Computed values

r²SCAN gives a (10-10) slab of titanium germanide Ti2Ge (space group P-62m) (film 6.0 angstroms in thickness) an avg. NN distance rNN of 2.610 Å, a distance between the top and bottom atomic planes of the slab of 4.350 Å and a shortest nearest-neighbor distance of 2.569 Å.
r2SCAN+rVV10 gives niobium replacing tin in SrSnTeO6 (space group P312) (sublattice concentration 1/6) a total spin moment per cell of 0.980 μ_B and a maximum local spin moment of 0.392 μ_B.
LDA predicts that Mn3Ga2Al2 (space group C2/m) has a computed electronic band gap of 0.00 eV.
PBEsol+SOC predicts that Ni substituting for Zn in wurtzite ZnTe (space group P63mc) (1 in 18) (remark: doubtful: the moment doesn't fit the electron count, so bands are partly filled on this k-mesh) has a total spin moment per cell of 1.666 μ_B, a maximum local spin moment of 0.877 μ_B and a maximum absolute local orbital moment of 0.089 μ_B.
r2SCANh gives RbK2SbBr6 (space group R3) a computed largest gap near EF of 4.013 eV and a computed electronic gap between occupied and empty levels of 4.013 eV.
MS1 gives the (001) surface of ZnVO3 (space group P-1) (5.0 Å film) a VBM depth below vacuum of 5.44 eV.
SevenNet-0 (machine-learned potential) gives BaMnIrAs2 (space group I-4m2) (remark: not the ground state) a C44 of 17.23 GPa, a Poisson's ratio (Voigt–Reuss–Hill average) of 0.330, a polycrystalline P-wave velocity of 3.191 km s⁻¹, an isotropic aggregate VS of 1.606 km s⁻¹ and an elastic-constant Debye temperature TD of 191.7 K.
r²SCAN gives ordered Hg0.6Zn0.4Te (space group I-4m2) (remark: doubtful: the gap is so narrow that the bands may be inverted) a me* of 0.03 m_e.
MEAM (force field) predicts that intermetallic FeCo2Ni (space group P4mm) has an average volume per atom of 11.3 Å³/atom.
PBEsol+D3 gives ZnCdSiF8 (space group Cm) (remark: doubtful: it includes the strain energy of another functional's geometry) an enthalpy of mixing ΔH_mix from the C2/m end members Zn2SiF8 and Cd2SiF8 of 1.080 meV/atom.
GFN1-xTB (tight binding) gives chlorine replacing sulfur (site 4 of 7) in NbW3S7Se (space group Cm) (sublattice concentration 1/14) a DOS near EF (about ±0.4 eV) of 0.356 states/eV per atom.
LDA gives selenium replacing tellurium in Ca4BiTe2Br (space group I4/mmm) (sublattice concentration 1/10) a substitution energy E_sub of -0.59 eV.